| formula | symmetry | method | bare conduction-electron plasma energy Ep [eV] | smallest principal value of unscreened ħω_p [eV] | energy of the lowest-lying plasmon [eV] | solar absorptivity of the opaque material [%] | visible light transmission (VLT) through a 10 nm film [%] | width of the photon-energy range with hyperbolic dispersion [eV] |
|---|---|---|---|---|---|---|---|---|
| TmPdSn | No. 62 | r²SCAN | 4.00 | 3.64 | 14.00 | 49 | 35 | 0.00 |